| Compound | Symmetry | Theory | Result |
|---|---|---|---|
| Au3Bi2Pd4 | C2/m, monoclinic | r²SCAN | closest Pd–Bi contact distance 2.80 Å; Au–Au nearest-neighbor distance 2.81 Å; closest Pd–Au contact distance 2.87 Å |
| AlRu4Zr5 | P4/mmm, tetragonal | r²SCAN | reflectivity at 450 nm 50 %; reflectivity at 550 nm 54 %; reflectivity at 633 nm 55 %; reflectivity at 650 nm 55 % |
| copper antimony ditelluride | Pnma, orthorhombic | r2SCAN+rVV10 | in-plane electron mass 0.31 m0; density of states effective mass for electrons 0.93 m0; effective density of states for electrons at T = 300 K 2.2e+19 per cm³; energy of the next conduction band above the lowest one 0.00 eV; hole effective mass mh* 0.96 m0; hole effective mass parallel to the layers 0.93 m0 |
| Rb3Dy2TmO6 | C2/m | r²SCAN | rubidium 4p occupation number per atom 5.9; VBM-referenced center of mass of the occupied Rb 4p partial DOS -10.01 eV; dysprosium 5d occupation number per atom 1.3; VBM-referenced center of mass of the occupied Dy 5d partial DOS -1.64 eV; thulium 5d occupation number per atom 1.3; VBM-referenced center of mass of the occupied Tm 5d partial DOS -1.62 eV |